DFT results

We ran rMS-RPBEl on a neutral Bi vacancy in intermetallic Cs$_{2}$AuBi (Cmcm) (32 atoms per supercell, pure elements as reference) (remark: doubtful: it includes the strain energy of another functional's geometry) and found that its defect formation energy is 2.02 eV.

We ran v2-sregTM on a (1 0 0) slab of intermetallic TaRuCo$_{2}$ (I4/mmm) (thickness t = 9.2 Å) and found that its density of states within about 0.2 eV of the Fermi level is 1.218 states/eV per atom.

When AlFe$_{2}$GaRh$_{2}$Ti$_{2}$ (P$\bar{4}$m2) is calculated with PBEsol+DMFT, the largest lasting moment of a d shell in the paramagnet is 0.068 μB and the largest instantaneous moment of a d shell is 1.677 μB.

When a (1 1 0) slab of intermetallic Hf$_{5}$TiRh$_{4}$ (P4/mmm) (thickness t = 9.2 Å) is calculated with HSE, the theoretical band gap is 0.00 eV.

When Pd-site As in pyrite-type N$_{2}$Pd (substitution level 1/16) is calculated with GGA-PBEsol (remark: doubtful), the substitution energy is 1.29 eV.

When Ga3TeSeS (Cm) is calculated with HSE06+D3, the theoretical band gap is 1.80 eV.

We ran r2SCAN+D3(BJ) on a 2D form of tin oxide (Sn$_{2}$O$_{3}$) (C2/m) (1-layer) (remark: doubtful) and found that its mean electron mass is 0.83 m_e.

When a (0001)-oriented slab of barium nickel fluoride (Ba$_{2}$NiF$_{6}$) (~9 Å thick, indexed on the ordered crystal's axes, outermost Ba replaced by Sr) is calculated with HISS, the ionization energy is 8.01 eV.

When silver manganese tin sulfide (Ag$_{2}$MnSnS$_{4}$) (I$\bar{4}$) is calculated with GW (G0W0 from r2SCAN), the theoretical widest gap near the Fermi level is 1.370 eV and the theoretical gap between filled and empty levels is 1.370 eV. Measurements on Ag2MnSnS4 (monoclinic) find a band gap of 2.0 eV.

We ran GGA-PBEsol on intermetallic ScHfPt$_{4}$In$_{2}$ (P$\bar{6}$m2) and found that its density of states within about 0.4 eV of the Fermi level is 0.506 states/eV per atom.

When Ge substituting for Al in InAlTe3 (R3m) (1 in 7) is calculated with HSE, the density of states within about 0.4 eV of the Fermi level is 0.239 states/eV per atom.

When a neutral W vacancy (site 1 of 3) in VWN2 (P3m1) (48-atom cell) is calculated with r2SCAN+D3(BJ), the density of states within about 0.4 eV of the Fermi level is 0.369 states/eV per atom.

When intermetallic BaSr$_{2}$In$_{3}$ (P4/mmm) is calculated with GGA-PBEsol (remark: without LO-TO splitting), the top optical phonon is 113 cm-1.

When a neutral In vacancy in intermetallic Ni$_{2}$CuIn (I$\bar{4}$m2) (32 atoms per supercell, pure elements as reference) is calculated with r²SCAN, the defect formation energy is 2.29 eV.

When S$_{2}$Se$_{2}$SnW (Cm) is calculated with r2SCAN+SOC (remark: doubtful: it includes the strain energy of another functional's geometry), the energy of formation is -0.28 eV/atom.

When a neutral Al vacancy in intermetallic Nb$_{2}$NiAl$_{3}$ (P6$_{3}$/mmc) (calculated in a cell of 36 atoms) is calculated with GGA-PBEsol, the density of states within about 0.4 eV of the Fermi level is 0.612 states/eV per atom.